Simulation summary

## Rh2NiAl (space group Fm-3m), (110) surface, 10.4 Å film
r2SCAN results
magnetic moment: 0.52 μB per atom

## GdPdBi (space group F-43m)
r²SCAN-L results
magnetic moment: 2.33 μB per atom

## CrMgF₆ (space group P312, no. 149), (112̄0) facet, 7.2 Å thick
HSE06 results
magnetic moment: 0.25 μB per atom

## Au₃CuTiZr (space group Imm2, no. 44)
BEEF-vdW results
magnetic moment: 0.14 μB per atom

## CoFeSb₄ (space group P2/m, no. 10), (110) facet, 5.6 Å thick
LDA results
magnetic moment: 0.00 μB per atom

## AlMn₂Mo (space group Fm3̄m, no. 225)
PBEsol results
magnetic moment: 0.26 μB per atom

## SnMn₃ (space group P6₃/mmc, no. 194)
r2SCAN results
magnetic moment: 2.07 μB per atom

## Cu₂NiPd (space group R3̄m, no. 166), (112̄0) facet, 3.9 Å thick
HSEsol results
magnetic moment: 0.22 μB per atom

## Al₄Fe₅W (space group P4/mmm, no. 123), (101) facet, 5.6 Å thick
PBEsol results
magnetic moment: 0.59 μB per atom

## IrF₄ (space group Fdd2, no. 43), (100) facet, 11.7 Å thick
HSE06 results
magnetic moment: 0.36 μB per atom

## tetrataenite (FeNi), (110) facet, 7.0 Å thick
r²SCAN+rVV10 results
magnetic moment: 1.79 μB per atom

## PtCo₂W (space group I4̄m2, no. 119), (100) facet, 3.7 Å thick
PBEsol+SOC results
remark: doubtful: the result may owe much to the strain of another method's geometry
magnetic moment: 0.75 μB per atom

## YS, (001) film, about 11 Å thick, with Mn for the outermost Y
PBEsol+SOC results
magnetic moment: 1.08 μB per atom

## CoNi₃ (space group P6₃/mmc, no. 194)
r²SCAN+rVV10 results
magnetic moment: 1.04 μB per atom
experiment: CoNi3 (Fm-3m): saturation moment per atom = 0.9 μB (extrapolated to 0 K and infinite field, magnetic induction)

## ReZnPbSrO₆ (space group I4̄, no. 82)
PBEsol results
magnetic moment: 0.10 μB per atom

## Co₃Ru₂ (space group C2/m, no. 12)
LDA results
magnetic moment: 0.41 μB per atom

## TiEuO₃Cl (space group C2/m, no. 12), (100) facet, 9.3 Å thick
PBEsol results
magnetic moment: 1.00 μB per atom

## RhFeMnSi (space group F4̄3m, no. 216)
r2SCAN results
magnetic moment: 1.01 μB per atom

## ScMnRh2 (space group Fm-3m), (110) surface, 4.4 Å film
PBEsol+SOC results
magnetic moment: 0.97 μB per atom

## YbNi, (010)-oriented slab, approximately 10 Å thick, with Pt on the outermost Ni sites
r2SCAN results
remark: 4f moments left out
magnetic moment: 0.00 μB per atom

## PrMg₃ (space group Fm3̄m, no. 225)
mBEEF results
magnetic moment: 0.65 μB per atom

## MnPdLaGe₂ (space group I4̄m2, no. 119), (100) facet, 4.2 Å thick
r2SCAN results
magnetic moment: 0.81 μB per atom

## InMoO₄ (space group P2₁/c, no. 14)
HSE06 results
magnetic moment: 0.17 μB per atom

## Cr2AlInSe6 (space group Cm)
HSE12s results
magnetic moment: 0.60 μB per atom